Calculated properties

When a film, in (101) orientation, of Ca4Sr3 (≈9-Å-thick layer, film plane {710} in the underlying cubic frame, outermost Ca exchanged for La) is calculated with DFT (PBEsol), the density of states within about 0.2 eV of the Fermi energy is 1.980 states/eV per atom.
We ran DFT (r2SCAN) on a (11-20)-oriented surface of AsC2Hf4Se [P-6m2] (thickness t = 8.5 Å) and found that its density of states within about 0.2 eV of the Fermi energy is 0.436 states/eV per atom.
When a (001)-oriented surface of GePtSr [P213] (thickness t = 9.9 Å) is calculated with hybrid DFT (HSE06), the density of states within about 0.2 eV of the Fermi energy is 0.345 states/eV per atom.
We ran HISS+SOC on the (110) surface of TaWMo [I4mm] (13.5 Å film) and found that its density of states within about 0.2 eV of the Fermi energy is 0.448 states/eV per atom.
When a (11-20)-oriented surface of BaCu2Ni [R3m] (thickness t = 4.2 Å) is calculated with DFT (r2SCAN), the density of states within about 0.2 eV of the Fermi energy is 0.570 states/eV per atom.
We ran DFT (LDA) on Mn2RuSn [F-43m] (remark: doubtful) and found that its density of states within about 0.2 eV of the Fermi energy is 0.508 states/eV per atom, its Fermi-surface average of vF is 2.034 10⁵ m/s, its spin polarization ratio near the Fermi energy is 89.72 % and its largest single-site spin moment (m_max) is 2.866 μ_B.
When a (110)-oriented surface of Hf2In3Mg [P4/mmm] (thickness t = 6.6 Å) is calculated with vdW-DF3-opt1 (remark: doubtful), the density of states within about 0.2 eV of the Fermi energy is 0.789 states/eV per atom.
When a (101)-oriented surface of NbTa4W [P4/mmm] (thickness t = 9.3 Å) is calculated with TM, the density of states within about 0.2 eV of the Fermi energy is 1.154 states/eV per atom.
When a (11-20)-oriented surface of Co5FePd [R3m] (thickness t = 6.3 Å) is calculated with DFT (r2SCAN), the density of states within about 0.2 eV of the Fermi energy is 0.820 states/eV per atom, the spin polarization ratio near the Fermi energy is -67.47 % and the largest single-site spin moment (m_max) is 3.129 μ_B.
We ran hybrid DFT (HSE06) on a (100)-oriented surface of Al3Ti2Zn [Cmmm] (thickness t = 3.8 Å) and found that its density of states within about 0.2 eV of the Fermi energy is 0.632 states/eV per atom.
We ran r2SCAN+SOC on C5Hf3Zr2 [I4/mmm] and found that its density of states within about 0.2 eV of the Fermi energy is 0.117 states/eV per atom.
We ran optB86b-vdW on AlCr5 [Cmmm] (remark: doubtful) and found that its density of states within about 0.2 eV of the Fermi energy is 0.570 states/eV per atom, its spin polarization ratio near the Fermi energy is 13.64 % and its largest single-site spin moment (m_max) is 1.597 μ_B.
We ran DFT (PBEsol) on a (110)-oriented surface of Pd3Sc2Y [P4/mmm] (thickness t = 4.7 Å) and found that its density of states within about 0.2 eV of the Fermi energy is 0.770 states/eV per atom.
When a (311) film of NiSi2 (about 15 Å thick, with Sn for the outermost Si) is calculated with DFT (LDA), the density of states within about 0.2 eV of the Fermi energy is 0.198 states/eV per atom.
When a film, in (101) orientation, of Rh2SnY3 (film thickness ~10 Å, plane indexed on the ordered lattice, Ir replacing the outermost Rh atoms) is calculated with hybrid DFT (HSE06), the density of states within about 0.2 eV of the Fermi energy is 0.442 states/eV per atom.
When a film, in (10-11) orientation, of Fe4Ni (≈8-Å-thick layer, film plane {733} in the underlying cubic frame, outermost Fe exchanged for Cu) is calculated with GAM, the density of states within about 0.2 eV of the Fermi energy is 0.899 states/eV per atom, the spin polarization ratio near the Fermi energy is -69.30 % and the largest single-site spin moment (m_max) is 2.941 μ_B.
We ran DFT (r2SCAN) on a (010)-oriented surface of FrO4Rb [C2/m] (thickness t = 6.4 Å) and found that its density of states within about 0.2 eV of the Fermi energy is 2.190 states/eV per atom.
When a (001)-oriented surface of Ir8Pd [I4/mmm] (thickness t = 3.8 Å) is calculated with BEEF-vdW, the density of states within about 0.2 eV of the Fermi energy is 1.939 states/eV per atom.
When Ti2Ag [I4/mmm] is calculated with HISS, the density of states within about 0.2 eV of the Fermi energy is 0.349 states/eV per atom and the Fermi-surface average of vF is 5.676 10⁵ m/s.
We ran hybrid DFT (HSE06) on AuIrTi [C2/m] and found that its density of states within about 0.2 eV of the Fermi energy is 0.397 states/eV per atom.
When a two-dimensional crystal of SnTe2 [R-3m] (number of layers: 2) is calculated with rev-vdW-DF2, the density of states within about 0.2 eV of the Fermi energy is 0.607 states/eV per atom.
When a (11-20)-oriented surface of C4MoW3 [P-6m2] (thickness t = 5.8 Å) is calculated with DFT (PBEsol), the density of states within about 0.2 eV of the Fermi energy is 0.577 states/eV per atom.
When a (110)-oriented surface of FeGaMnNi [F-43m] (thickness t = 4.0 Å) is calculated with HISS, the density of states within about 0.2 eV of the Fermi energy is 0.227 states/eV per atom, the spin polarization ratio near the Fermi energy is 65.30 % and the largest single-site spin moment (m_max) is 4.365 μ_B.
When a (110)-oriented surface of Hf3NSi [Cmcm] (thickness t = 12.9 Å) is calculated with v2-sregTM, the density of states within about 0.2 eV of the Fermi energy is 0.623 states/eV per atom.
When a (001)-oriented surface of AgAuIn [P4/nmm] (thickness t = 8.7 Å) is calculated with DFT (LDA), the density of states within about 0.2 eV of the Fermi energy is 0.327 states/eV per atom.
We ran hybrid DFT (HSE06) on C4NbTa2W [P4mm] and found that its density of states within about 0.2 eV of the Fermi energy is 0.293 states/eV per atom.
We ran DFT (PBEsol) on a (100)-oriented surface of As2CuY [I4/mmm] (thickness t = 7.7 Å) and found that its density of states within about 0.2 eV of the Fermi energy is 0.389 states/eV per atom.
We ran hybrid DFT (HSE06) on the (110) surface of ScZrRuIr [F-43m] (4.5 Å film) and found that its density of states within about 0.2 eV of the Fermi energy is 0.380 states/eV per atom.
We ran mBEEF on the (100) surface of LaCuAlSi2 [I-4m2] (8.1 Å film) (remark: doubtful) and found that its density of states within about 0.2 eV of the Fermi energy is 0.304 states/eV per atom.
When Ta8Co [I4/mmm] is calculated with N12, the density of states within about 0.2 eV of the Fermi energy is 0.999 states/eV per atom.
When YPt2Cu [I4/mmm] is calculated with DFT (LDA), the density of states within about 0.2 eV of the Fermi energy is 0.319 states/eV per atom and the Fermi-surface average of vF is 6.564 10⁵ m/s.
When a film, in (001) orientation, of Ag3Au4In2 (film thickness ~8 Å, plane indexed on the ordered lattice, Ni replacing the outermost Ag atoms) is calculated with DFT (PBEsol), the density of states within about 0.2 eV of the Fermi energy is 0.560 states/eV per atom.